First-principles data

HSE06 predicts that neutral antisite W on the Nb sublattice (W_Nb) (site 3 of 3) in a sheet of Nb3WSe8 (36-atom cell, from the pure elements) (remark: doubtful: it includes the strain energy of another functional's geometry) has a formation energy of 1.1 eV.

r2SCAN gives Ti2Co3Ga (P-3m1) a volume of 13 Å³ per atom.

r2SCAN predicts that Pb substituting for Sn in La3NiSn (P63/mmc) (1 in 6) (remark: doubtful: the cells may differ in a second way, such as a distortion that only some of them made, so their differences needn't come from the stated change) has a density of states within about 0.4 eV of the Fermi level of 0.978 states/eV per atom.

HISS gives Y3Ni2Si2 (No. 71) a density of states within about 0.2 eV of the Fermi level of 0.413 states/eV per atom.

PBEsol gives the (100) surface of MgIrGe (P4/nmm) (12.2 Å film) a work function of 4.3 eV.

r2SCAN+D3(BJ) gives Ta7Se12 (No. 12) a formation energy of -0.9 eV per atom.

PET-OMat-S (machine-learned potential) predicts that HfZrCoNi (No. 38) has a volume of 16 Å³ per atom.

HSE06 gives a neutral Ge monovacancy (V_Ge) (site 1 of 2) in GeSi3 (No. 157) (72-atom cell) a largest spin moment on one atom of 0.000 μB.

vdW-DF-cx gives La4Ga3Al (No. 25) a density of states within about 0.4 eV of the Fermi level of 1.118 states/eV per atom.

r2SCAN gives CrFeRh14 (No. 123) (remark: doubtful) a density of states within about 0.4 eV of the Fermi level of 1.156 states/eV per atom, a spin polarisation near the Fermi level of 6.89 % and a largest spin moment on one atom of 3.421 μB.

MACE-MPA-0 (machine-learned potential) predicts that MgIn2P2 (No. 194) has a bulk modulus of 58 GPa.

r2SCAN-L gives a Sc3BiTe2(110) slab (No. 139) (11.7 Å film) (remark: doubtful: it includes the strain energy of another functional's geometry) a surface energy of 0.3 J/m².